[LDA] perovskite compound SrTiO₃, (001) film, -1% epitaxial strain, I4cm structure, pseudocubic cell with a ≤ b (remark: not checked against measurements): lattice constant a = 3.815 Å, lattice constant b = 3.815 Å, lattice constant c = 3.896 Å, volume per formula unit = 56.70 Å³, mean bond angle at the anions that join octahedra = 170.4 degrees
[ωB97M(2)//PBE0-D3(BJ)] the gas-phase reaction SbH2(NiPr2) → SbH + HNiPr2 (remark: not checked against measurements): reaction enthalpy at 298 K = 68.3 kJ/mol
[rev-vdW-DF2] elementary step CNH₂* → NH₂* + C* on Al₃Sc(111) with mixed Al/Sc termination: C-N distance in the transition state (breaking bond) = 2.18 Å, magnitude of the transition state's imaginary frequency (rigid slab) = 323 cm-1, net Bader charge on the adsorbate in the transition state = -2.68 e, zero-point correction to the forward barrier = -0.12 eV
[a collision-limit estimate on PBE0-D3(BJ)] gas-phase reaction [Sc(SMe)3]2 → 2 Sc(SMe)3 (remark: not checked against measurements): log10 of an upper bound on the high-pressure rate constant in s⁻¹ (200 °C) = -9.3, log10 of an upper bound on the high-pressure rate constant in s⁻¹ (300 °C) = -4.0, log10 of an upper bound on the high-pressure rate constant in s⁻¹ (400 °C) = -0.3
[ωB97X-D3(BJ)] In(CH₃)₃ + AlI₃ → In(CH₃)₂I + Al(CH₃)I₂ (gas-phase ligand exchange): In-I distance (new bond in the first product) = 2.66 Å, In-I Mayer bond order (new bond in the first product) = 0.98, Hirshfeld charge on the In in the first product = 0.56 e, Al-C distance (new bond in the second product) = 1.93 Å, Al-C Mayer bond order (new bond in the second product) = 1.14, Hirshfeld charge on the Al in the second product = 0.44 e
[transition-state theory on optB88-vdW//r²SCAN+rVV10] amorphous SiO₂ with 4.1 OH/nm², reaction O-H* + AlMe2(OiPr) → O-AlMe2* + iPrOH (AlMe2(OiPr) = isopropoxodimethylaluminium) at a full inhibitor layer of (dimethylamino)trimethylsilane (bound by SiMe3(NMe2) + H* → SiC3H9* + C2H7N; 2.8 per nm²), less one molecule per cell,, 1.45 nm² slab cell, gas phase at 10 Pa (remark: not checked against measurements; from a constrained structure, not a true saddle; one patch of a glass that a learned potential made; the slab has a lower form; the true top may be higher; with estimated vibrations): Arrhenius activation energy of the reaction from the adsorbed state (250 °C) = 0.39 eV, log10 of the rate constant of the reaction from the adsorbed state in s⁻¹ (250 °C) = 9.3, log10 of the reverse rate constant in s⁻¹ (250 °C) = 6.2, log10 of the reaction probability per collision (250 °C) = -0.1
[r²SCAN ΔSCF] monoclinic HfO2 [P21/c], Mg on Hf's site, charge 0, atom: O with 1 O at 1.50 Å, 1 Mg at 2.06 Å and 1 Hf at 2.19 Å, 2.1 Å from the defect (remark: such values missed their lab check): core-level O 1s binding-energy shift (relative to the same site in the perfect crystal) = 2.12 eV, core-level O 1s binding-energy shift (relative to the mean over O's sites in the perfect crystal) = 1.87 eV, initial-state part of the O 1s shift (relative to the same site in the perfect crystal) = 1.99 eV, final-state (screening) part of the O 1s shift (relative to the same site in the perfect crystal) = 0.13 eV
[HSE06 (partly with r²SCAN force constants) + T-matrix and Boltzmann transport] ZnInGaO4 [R3m], Mg on Ga's site, ordered model, charge -1, no free-carrier scattering, 1e20 defects/cm³ (remark: the same calculation in r2SCAN missed its lab check on dopants that give free carriers; the real, disordered material conducts heat much less well): mean phonon-defect scattering rate from the mass change alone (0.5 THz) = 0.0022 ns⁻¹, mean phonon-defect scattering rate from the mass change alone (1 THz) = 0.034 ns⁻¹, mean phonon-defect scattering rate from the mass change alone (1.5 THz) = 0.17 ns⁻¹, mean phonon-defect scattering rate from the mass change alone (2 THz) = 0.47 ns⁻¹, mean phonon-defect scattering rate from the mass change alone (3 THz) = 0.70 ns⁻¹, mean phonon-defect scattering rate from the mass change alone (4 THz) = 3.0 ns⁻¹
[r²SCAN+rVV10] free-standing (101) slab of polar orthorhombic (Pca21) Hf₀.₅Zr₀.₅O₂ with 6 cation layers, [001] polar axis, Hf and Zr on alternating atomic planes, adsorption of 3 H₂O per face plus transfer of 1 H⁺ from the positive to the negative face in each 37 Å² cell (remark: not checked against measurements): polar displacement in the film's middle as a share of the bulk's (along the bulk's direction) = 107 %, polar displacement of the cations relative to the anions in the film's middle (in-plane magnitude) = 0.216 Å, polar displacement of the cations relative to the anions in the film's middle (toward the positive face) = 0.223 Å
[HSE06 on r²SCAN+rVV10 geometries] tetragonal ZrO₂ (P42/nmc), pinned to the (101) surface mesh of the polar phase at +1% biaxial strain, own lowest-energy film orientation (remark: not checked against measurements): theoretical band gap = 5.68 eV
[HSE06] Si vacancy near the interface of HfO2/SiO2 on Si0.75Ge0.25(001) strained to Si, 3.1 Å into the Si₀.₇₅Ge₀.₂₅ from interface 1, its upper (001) face against SiO₂ (remark: one site in one model; shallow levels aren't counted; the defect moves or rebonds away from this site): stable charge across the gap of Si0.75Ge0.25 = -4 e
[scalar-relativistic LDA] isolated system of one neutral lithium atom and one neutral zirconium atom, lowest state found, referenced to the free atoms (remark: not checked against measurements): interaction energy (0.8 Å apart) = 68.26 eV, interaction energy (0.9 Å apart) = 44.08 eV, interaction energy (1 Å apart) = 28.32 eV, interaction energy (1.1 Å apart) = 18.02 eV, interaction energy (1.2 Å apart) = 11.37 eV, interaction energy (1.3 Å apart) = 7.151 eV
[transition-state theory on r²SCAN+rVV10] a single Ag adatom on one layer of pseudomorphic Ag on Ru(0001) (remark: not checked against measurements; the added element's arrangement is assumed; only a scale, as the barrier is under 3 kT): rate per path of hopping in the easiest direction (25 °C) = 2.4e+11 s⁻¹, rate per path of hopping in the easiest direction (100 °C) = 3.3e+11 s⁻¹, rate per path of hopping in the easiest direction (250 °C) = 4.8e+11 s⁻¹, rate per path of hopping in the easiest direction (400 °C) = 5.9e+11 s⁻¹
[HISS] interstitial oxygen in amorphous indium gallium zinc oxide (In:Ga:Zn = 10:1:1), site where it relaxes to a peroxide ion in the 0 charge state, one O coordinated to In at 2.09 and 2.24 Å, the other to Zn at 2.06 Å and In at 2.14 Å, Fermi level at the CBM, relative to ½O₂ (remark: a learned potential made the glass; not checked against measurements, and a related check on crystals missed; one site in one model): formation energy (charge 0) = 0.74 eV, formation energy (charge -2) = -1.67 eV
[RPBE on rescaled rev-vdW-DF2 geometries] Si-terminated IrSi(011) slab with N substituted at one Si site 2.7 Å below the surface, axis convention b < a < c, N relaxes away from the substitutional site (remark: the same calculation in rev-vdW-DF2 missed its lab check on pure metals): substitution energy (N taken from gaseous NH3 minus 3/2 H2, Si returned to solid Si) = 4.83 eV, segregation energy (from the like site 4.5 Å deep, negative if this site is favored) = -0.66 eV
[r2SCAN] Ni₂Si [Pnma], slip along [010] on the (001) plane, cut between planes with d = 0.61 Å, axes chosen so that c > a > b (remark: not checked against measurements): unstable stacking fault energy (relaxed only along the normal) = 1678 mJ/m², fraction of the slip at the energy's maximum (relaxed only along the normal) = 0.5, greatest restoring stress (relaxed only along the normal) = 15.78 GPa
[r²SCAN+rVV10] otherwise clean Si(001)-2×1, reaction BH2* → BH* + H* (decomposition of an adsorbed fragment; the group's H moves to a surface Si atom that is three or more bonds from its site, and its B atom bonds to a surface Si atom that is two bonds from its site) at the two atoms of one dimer (Si-BH2 and Si-H), 2.36 nm² cell (remark: a bare dimer is flat rather than buckled in some state; a structure isn't fully relaxed; its electronic state is in doubt; the surface rearranged as it relaxed): H-Si distance at the transition state (a bond that the reaction forms) = 1.68 Å, B-Si distance at the transition state (a bond that the reaction forms) = 3.66 Å, B-H distance at the transition state (a bond that the reaction breaks) = 1.86 Å, lower bound on the transition state's imaginary frequency = 1101 cm-1
[HSE06] rock-salt MgO, P on the O site, global-minimum configuration found for each charge state (remark: the supercell may bias an open shell's anisotropy; not checked against measurements): change in formation energy at a hydrostatic volume change of -1.5% (charge +1, Fermi level at the valence band top) = 297 meV, change in formation energy at a hydrostatic volume change of +1.5% (charge +1, Fermi level at the valence band top) = -289 meV, change in formation energy at -2% biaxial strain in the (001) plane in the most favourable orientation (charge +1, Fermi level at the valence band top) = 631 meV, change in formation energy at +2% biaxial strain in the (001) plane in the most favourable orientation (charge +1, Fermi level at the valence band top) = -457 meV, change in formation energy at -1% strain under uniaxial stress along [110] in the most favourable orientation (charge +1, Fermi level at the valence band top) = 122 meV, change in formation energy at +1% strain under uniaxial stress along [110] in the most favourable orientation (charge +1, Fermi level at the valence band top) = -114 meV
[ωB97M-V//ωB97X-D3(BJ)] gas-phase dissociative electron attachment e⁻ + InH2(SiMe3) → InH2 + SiMe3⁻ (remark: not checked against measurements): thermochemical threshold energy at 0 K = 1.81 eV
[LAK with a full core hole on r²SCAN geometries] amorphous In-Ga-Zn oxide (In:Ga:Zn = 1:3:2), O atom (neighbours Ga at 1.91 Å (which has 4 O), Ga at 1.95 Å (4 O), Zn at 2.01 Å (4 O), In at 2.29 Å (5 O); 2.62 Å from the defect) at an O vacancy (charge 0; the missing O was bonded to 2 In, 1 Ga and 1 Zn; nearest metals In at 1.4 Å, Ga at 1.6 Å, In at 2.5 Å, Zn at 2.6 Å and Ga at 3.7 Å) (remark: such values missed their lab check; a learned potential made the glass): shift of the onset of the O K-edge absorption (relative to the same atom without the defect) = -0.45 eV, shift of the centroid of the O K-edge absorption (relative to the same atom without the defect) = -0.17 eV
[PBEsol] non-polar orthorhombic (Pbcn) HfO2 with Gd on 3.12% of the cation sites, Sc on 3.12% of the cation sites and compensating vacancies on 1.56% of the O sites, stress-free, one quasi-random Hf30GdScO63 cell (remark: not checked against measurements): shortest edge of the pseudocubic cell = 4.948 Å, middle edge of the pseudocubic cell = 5.188 Å, longest edge of the pseudocubic cell = 5.644 Å
[DLPNO-CCSD(T)/CBS//B3LYP-D4 plus ωB97M-V/SMD solvation] aqueous Ge(OH)₃-H + H2O reaction (Ge-H cleavage), +3 explicit H2O, pure H2O, direct, no adduct, not the lowest path found (remark: this method missed its lab check; ωB97M-V's barriers for Ge and SiGe are far above those from measured etch rates): Gibbs energy barrier at 25 °C (largest rise from the reactants or any minimum reached first) = 161.7 kJ/mol
[rev-vdW-DF2] the reaction MoO2Cl2* → MoOCl2* + O* on Mo(110) (remark: this method missed its lab check; the saddle has no imaginary mode on a rigid slab; it probably has a faster way to split; further bonds break past the saddle): activation barrier from the adsorbed reactant = 0.29 eV, energy of the transition state relative to the gas-phase reactant = -4.70 eV
[HSE06] beta-Si₃N₄, complex of Al on the Si site and H at an interstitial site, charge -1, spin 1/2, about Cs symmetry, nucleus: Al with 4 N at 1.83 to 1.84 Å, part of the defect, 2.59 Å from the atom with the most spin (remark: this charge is never the stable one; the isotropic part lacks core polarization): isotropic ²⁷Al hyperfine coupling a = -1.15 MHz, axial ²⁷Al hyperfine coupling b (A∥ = a + 2b) = 0.55 MHz
[r²SCAN + Landauer transport] chlorine substituted for nickel at the (110) twin boundary in MnP-structured NiSi, solute coverage of 1.47 nm⁻² (remark: this method missed its lab check on pure metals' clean boundaries): specific resistance added to the clean boundary's = 0.48 fΩ m², specific resistance = 1.64 fΩ m², mean electron reflection probability = 49.9 %, Landauer conductance per area = 0.3035 ×10¹⁵ S/m²
[r²SCAN+rVV10] freestanding monolayer h-BN with adsorbed SiH₂Cl₂, adsorbed without dissociation, 0.74/nm²: deformation energy of the surface = 0.00 eV, deformation energy of the adsorbate = 0.00 eV, interaction energy of the deformed adsorbate and surface = -0.31 eV, nonlocal dispersion term of the adsorption energy = -0.20 eV, zero-point energy change on adsorption = 0.01 eV, highest harmonic wavenumber of the adsorbate = 2277 cm-1
[HSE06] B-Ta₂O₅, Mg on the Ta site (remark: the host's gap is unsure): transition level above valence band (+1/0) = 1.39 eV, transition level below conduction band (+1/0) = 3.37 eV
[harmonic transition-state theory on rev-vdW-DF2] reaction Al(dmap)I* → Al(dmap)* + I* on Al/Ni-terminated NiAl(110), dmap: 1-dimethylamino-2-propoxide (remark: this method missed its lab check on barriers): log10 of the forward rate constant in s⁻¹ (200 °C) = 9.0, log10 of the forward rate constant in s⁻¹ (300 °C) = 9.7, log10 of the forward rate constant in s⁻¹ (400 °C) = 10.2, log10 of the backward rate constant in s⁻¹ (300 °C, per site at unit coverages) = 11.2
[HSE06 on r²SCAN+rVV10 geometries] wurtzite GaN with Li on 12.5% of the cation sites and Nb on 12.5% of the cation sites, stress-free, one quasi-random Ga36Li6Nb6N48 cell, lowest unconstrained path found for polarization reversal in 48 formula units (remark: not checked against measurements; the saddle is unconfirmed): switching barrier = 60.8 meV per formula unit
[PBE0-D3(BJ)] gaseous Mo(CO)5(OH2): shortest Mo-C distance (centre to ligand) = 1.949 Å, longest Mo-C distance (centre to ligand) = 2.048 Å, Mo-O distance (centre to ligand) = 2.359 Å, intrinsic atomic orbital charge on the central Mo = 0.25 e, Bader charge on the central Mo = 1.34 e
[r²SCAN+rVV10] Cu/Cu(111), single adatom at an A-type step with alternating Cu and Si edge atoms (remark: the added element's arrangement is assumed): energy at the step's foot relative to the terrace = -0.755 eV
[r²SCAN+rVV10//rev-vdW-DF2] elementary step CH₃CCH* + * → CH₃CC* + H* on TaSi₂(101̄2) with Si termination (remark: not checked against measurements): reaction energy (each species adsorbed separately) = -0.12 eV